Mg4N2BrI (space group R-3m) by PET-MAD-S 1.6 (machine-learned potential) → Voigt–Reuss–Hill shear modulus 49.61 GPa, VRH-averaged elastic modulus E 121.4 GPa, elastic constant C11 185.8 GPa, elastic constant C12 39.41 GPa, elastic constant C13 18.59 GPa, elastic constant C33 143.8 GPa
ZnSr2TeO6 (space group C2/m) by GGA-PBEsol → Voigt–Reuss–Hill shear modulus 34.31 GPa, VRH-averaged elastic modulus E 94.92 GPa, ν_VRH 0.383, longitudinal sound speed in the polycrystalline material 5.422 km s⁻¹, aggregate shear-wave velocity V_S 2.360 km s⁻¹, θ_D^el 341.8 K
Mg3PBr3 (space group Pm) by GGA-PBEsol → Voigt–Reuss–Hill shear modulus 7.68 GPa, VRH-averaged elastic modulus E 20.01 GPa, ν_VRH 0.302, longitudinal sound speed in the polycrystalline material 3.130 km s⁻¹, aggregate shear-wave velocity V_S 1.666 km s⁻¹
SnBeGe2P4 (space group I-4) by MACE-MPA-0 (machine-learned potential) → Voigt–Reuss–Hill shear modulus 9.23 GPa, VRH-averaged elastic modulus E 26.16 GPa, elastic constant C11 68.44 GPa, elastic constant C12 36.97 GPa, elastic constant C13 47.40 GPa, elastic constant C33 72.77 GPa
Zn2Cd2STe2Se (space group Pm) by PET-MAD-S 1.6 (machine-learned potential) → Voigt–Reuss–Hill shear modulus 19.62 GPa, VRH-averaged elastic modulus E 51.89 GPa, frequency of the highest optical mode at Γ in the computed cell 264.3 cm⁻¹, formation energy referenced to the Amm2 phases of Cd2Zn2STe3 and Cd2Zn2SSe3 15.86 meV per atom, ν_VRH 0.322, longitudinal sound speed in the polycrystalline material 3.719 km s⁻¹
VCrW (space group I4mm) by SevenNet-l3i5 (machine-learned potential) → Voigt–Reuss–Hill shear modulus 47.40 GPa, VRH-averaged elastic modulus E 132.9 GPa, elastic constant C11 286.5 GPa, elastic constant C12 201.3 GPa, elastic constant C13 192.6 GPa, elastic constant C33 274.7 GPa
Bi2Mg2S4IBr (space group Cm) by PET-MAD-S 1.6 (machine-learned potential) → Voigt–Reuss–Hill shear modulus 23.59 GPa, VRH-averaged elastic modulus E 58.17 GPa, frequency of the highest optical mode at Γ in the computed cell 302.1 cm⁻¹, formation energy referenced to the C2/m phases of MgBiS2Br and MgBiS2I -2.473 meV per atom, ν_VRH 0.233, longitudinal sound speed in the polycrystalline material 3.574 km s⁻¹
YN (space group P63/mmc) by GGA-PBEsol → Voigt–Reuss–Hill shear modulus 52.20 GPa, VRH-averaged elastic modulus E 139.1 GPa, elastic constant C11 182.7 GPa, elastic constant C12 146.5 GPa, elastic constant C13 71.88 GPa
SnAlMn (space group Pnma) by PET-OMat-S (machine-learned potential) → Voigt–Reuss–Hill shear modulus 54.80 GPa, VRH-averaged elastic modulus E 142.3 GPa, ν_VRH 0.299, longitudinal sound speed in the polycrystalline material 5.213 km s⁻¹, aggregate shear-wave velocity V_S 2.792 km s⁻¹, θ_D^el 370.0 K
TlLiO (space group R-3m) by LDA → Voigt–Reuss–Hill shear modulus 25.46 GPa, VRH-averaged elastic modulus E 64.28 GPa, elastic constant C11 97.33 GPa, elastic constant C12 36.31 GPa, elastic constant C13 22.42 GPa
Zn6CdSe7 (space group R3m) by PET-OMAD-S (machine-learned potential) → Voigt–Reuss–Hill shear modulus 25.50 GPa, VRH-averaged elastic modulus E 67.04 GPa, elastic constant C11 99.74 GPa, elastic constant C12 42.62 GPa, elastic constant C13 36.57 GPa, elastic constant C33 111.2 GPa
MgSn3S2Se2 (space group R3m) by MACE-MPA-0 (machine-learned potential) → Voigt–Reuss–Hill shear modulus 19.62 GPa, VRH-averaged elastic modulus E 51.90 GPa, elastic constant C11 72.13 GPa, elastic constant C12 33.36 GPa, elastic constant C13 38.71 GPa, elastic constant C33 73.43 GPa
Hg6CdSe7 (space group R3m) by Stillinger-Weber (force field) → Voigt–Reuss–Hill shear modulus 20.32 GPa, VRH-averaged elastic modulus E 53.92 GPa, elastic constant C11 81.62 GPa, elastic constant C12 38.38 GPa, elastic constant C13 35.64 GPa, elastic constant C33 84.42 GPa
Au2CaBa (space group P4/mmm) by PET-OMat-S (machine-learned potential) → Voigt–Reuss–Hill shear modulus 14.98 GPa, VRH-averaged elastic modulus E 39.84 GPa, elastic constant C11 57.75 GPa, elastic constant C12 27.71 GPa, elastic constant C13 27.29 GPa, elastic constant C33 71.97 GPa
Ga2AlMoSc2 (space group C2/m) by PET-OMAD-S (machine-learned potential) → Voigt–Reuss–Hill shear modulus 55.52 GPa, VRH-averaged elastic modulus E 141.1 GPa, frequency of the highest optical mode at Γ in the computed cell 390.4 cm⁻¹, formation energy referenced to the R-3m phases of Sc2MoAl3 and Sc2MoGa3 -7.768 meV per atom, ν_VRH 0.271, longitudinal sound speed in the polycrystalline material 5.591 km s⁻¹
Bi3LaSc4O12 (space group P1) by r²SCAN → Voigt–Reuss–Hill shear modulus 64.99 GPa, VRH-averaged elastic modulus E 162.9 GPa, frequency of the highest optical mode at Γ in the computed cell 682.6 cm⁻¹, formation energy referenced to the Cc phases of ScBiO3 and ScLaO3 5.925 meV per atom, ν_VRH 0.253, longitudinal sound speed in the polycrystalline material 5.337 km s⁻¹